First-principles data

Crystal & System & Functional & Remark & E$_{seg}$(Ge) vs. slab center, negative means segregation is favored [eV per Ge] \\
\hline
a free-standing (-111) film of 6 cation layers cut from monoclinic (P21/c) Hf0.5Zr0.5O2 & Hf and Zr in alternate planes, with 2 H2O taken up on each face, doped with 1 Ge for Hf per 44 Å² cell, dopants in the second cation layer at the face with the higher vacuum level before doping & one-shot HSE06 on r2SCAN+rVV10 orbitals and geometries & the same calculation in r2SCAN+rVV10 missed its lab check & -0.121 \\